- monoclinic La4Pd2ThTe8 (#4): r2SCAN+rVV10 shear modulus 24 GPa, Young's modulus 62 GPa
- tetragonal Ta2CSe (#129), (001) face: r2SCAN surface energy 0.08 J/m2
- Tl2Zn3Mo6O16 (R-3m): r2SCAN shear modulus 36 GPa, Young's modulus 88 GPa
- monoclinic Ti4VCrC6 (#10): r2SCAN formation energy -0.73 eV/atom
- monoclinic CaLaAlGeO6 (#7): r2SCAN formation energy -3.05 eV/atom
- Mg3BiN (P63/mmc): r2SCAN energy of the cheapest swap of two unlike atoms 5.52 eV
- orthorhombic SiSbAs (#55): r2SCAN formation energy -0.04 eV/atom
- CrVO4-type titanium orthosilicate: HSE06 calculated least direct gap 3.47 eV